First-principles data

SrLi2SiO4 (I-42m)
functional: evGW@r²SCAN
calculated direct gap Eg,dir: 8.965 eV